r²SCAN+rVV10 run on Sb [P63mc] finished: net magnetic moment μ = 0.00 μ_B/atom
GGA-PBE run on La2SCl2 [P-3m1] finished: net magnetic moment μ = 0.00 μ_B/atom
r2SCAN meta-GGA run on La3Au3Bi4 [I-43d] finished: net magnetic moment μ = 0.00 μ_B/atom
r²SCAN+rVV10 run on RbCsS [P4/nmm] finished: net magnetic moment μ = 0.00 μ_B/atom
r2SCAN meta-GGA run on V2Li2O5 [C2/m] (remark: the magnetic order is undecided) finished: net magnetic moment μ = 0.22 μ_B/atom
r2SCAN meta-GGA run on Eu2SrBN3 [P4/mmm] finished: net magnetic moment μ = 2.00 μ_B/atom
r2SCAN meta-GGA run on ZnPt2Rh6W [C2/m] finished: net magnetic moment μ = 0.00 μ_B/atom
r²SCAN+U run on FeMn2NaO4 [I-4] finished: net magnetic moment μ = 0.62 μ_B/atom
r²SCAN+D4 run on BiAg3Se3 [R3c] finished: net magnetic moment μ = 0.00 μ_B/atom
r2SCAN meta-GGA run on FeRhF6 [Fm-3m] finished: net magnetic moment μ = 0.00 μ_B/atom
r²SCAN+rVV10 run on Tc2Cs4TeCl10 [I4/mmm] finished: net magnetic moment μ = 0.00 μ_B/atom
r2SCAN meta-GGA run on AlInCu2S4 [I-4] finished: net magnetic moment μ = 0.00 μ_B/atom